Calculated properties

harmonic transition-state theory on rev-vdW-DF2 gives the reaction HCN* → CN* + H* on Ir(111) precovered with 6.8 CN per nm² (1.03 nm² cell) (remark: this method missed its lab check on clean surfaces' barriers; the layer rearranges into a higher form than its reference, and a lower one may exist; the barrier may be too high, as the path starts above the reactants' lowest state; the search may have missed a lower arrangement of the layer) a log10 of the backward rate constant in s⁻¹ (300 °C, per site at unit coverages) of 8.3.